Computed values

[DFT (r2SCAN)] Y3AlIn2O9 in Cc: electron effective mass = 0.43 electron masses
[DFT (r2SCAN)] MgCdHgS₃ in Cm, no. 8: density = 4.873 g/cm³, mean distance to the nearest neighbour = 2.484 Å, lattice constant a = 13.63 Å, lattice constant b = 4.128 Å, lattice constant c = 5.800 Å, β of the conventional cell = 115.2 °
[DFT (PBEsol)] Pt2AgCu5 in P4/mmm: density of states within about 0.2 eV of the Fermi level = 0.411 states/eV per atom, shear modulus (Hill average) = 59.77 GPa, Young's modulus (Hill average) = 162.3 GPa, elastic constant C11 = 248.7 GPa, elastic constant C12 = 154.4 GPa, elastic constant C13 = 172.7 GPa
[vdW-DF3-opt2] InGa₅P₃Bi₃ in P3m1, no. 156 (remark: doubtful: it includes the strain energy of another functional's geometry): formation energy = 0.00 eV per atom
[r2SCAN+SOC] Mg₂Pd₃Ga in P3̄m1, no. 164, constrained to the Mg₂Pd₃Sn lattice: density of states within about 0.2 eV of the Fermi level = 0.392 states/eV per atom
[PBEsol+SOC] NiRu₃ in C2/m, no. 12: density of states within about 0.2 eV of the Fermi level = 1.187 states/eV per atom
[hybrid DFT (HSE06)] MoPt₂Au in P4/mmm, no. 123, constrained to the MoPt₂Cu lattice: density of states within about 0.2 eV of the Fermi level = 0.364 states/eV per atom, mean Fermi velocity = 6.906 10⁵ m/s
[revTPSS] InGa₂Bi₃ in I4̄m2, no. 119, constrained to the InGa₂Sb₃ lattice: density of states within about 0.2 eV of the Fermi level = 0.083 states/eV per atom
[DFT (LDA)] SrNiAuCd in R3m, no. 160: density of states within about 0.2 eV of the Fermi level = 0.492 states/eV per atom, mean Fermi velocity = 5.326 10⁵ m/s
[r2SCANh] BiSbV₂O₈ in P2, no. 3: volume = 16.1 Å³ per atom
[LAK] ScGe2NbO6 in Amm2: calculated smallest direct gap = 3.329 eV
[DFT (PBEsol)] CsCoO₂ in P4/nmm, no. 129 (remark: not the ground state; doubtful: it relaxed to a cell whose proportions differ from the given one's by over 8%): magnetic moment = 0.98 μB per atom
[PET-MAD-S 1.6 (machine-learned potential)] Al₄As₃Sb in Amm2, no. 38: volume = 24.5 Å³ per atom
[HSE06+D3(BJ)] Ga₄SeS₃ in Cm, no. 8: bulk modulus = 40 GPa
[DFT (PBEsol)] ZnN6 in C2, -0.8% biaxial strain in the (001) plane: energy relative to the unstrained cell = 0.263 meV/atom, mean in-plane stress, positive in tension = -0.363 GPa
[AM05] Zn5GaSn in P4/mmm: density of states within about 0.2 eV of the Fermi level = 0.329 states/eV per atom
[MACE-MPA-0 (machine-learned potential)] CeTeH in P6₃/mmc, no. 194: shear modulus (Hill average) = 45.58 GPa, Young's modulus (Hill average) = 107.9 GPa, elastic constant C11 = 115.2 GPa, elastic constant C12 = 26.15 GPa, elastic constant C13 = 32.63 GPa, elastic constant C33 = 98.36 GPa
[vdW-DF3-opt1] CsLiCu₂Br₄ in I222, no. 23: hole mass (harmonic mean over directions) = 1.335 m_e
[PET-OMAD-S (machine-learned potential)] CaCdO₂ in R3̄m, no. 166: shear modulus (Hill average) = 55.00 GPa, Young's modulus (Hill average) = 143.5 GPa, elastic constant C11 = 212.1 GPa, elastic constant C12 = 88.56 GPa, elastic constant C13 = 80.14 GPa, elastic constant C33 = 183.8 GPa
[AM05] BaBeSbH in P3m1, no. 156 (remark: without LO-TO splitting): highest zone-center phonon = 1462 cm⁻¹
[DFT (r2SCAN)] CrSnS₂ in R3̄m, no. 166 (remark: not the ground state; without LO-TO splitting): highest zone-center phonon = 341 cm⁻¹
[DFT (PBEsol)] Ca₂CrSbO₆ in C2/m, no. 12: transverse speed of sound in a polycrystal = 3.953 km/s, elastic Debye temperature = 583.4 K
[BEEF-vdW] YNiSiN in P4/nmm, no. 129: density of states within about 0.2 eV of the Fermi level = 0.391 states/eV per atom
[DFT (PBEsol)] HfTi2N in Cmmm: Poisson's ratio (Hill average) = 0.242, longitudinal speed of sound in a polycrystal = 5.887 km/s, transverse speed of sound in a polycrystal = 3.434 km/s, elastic Debye temperature = 465.4 K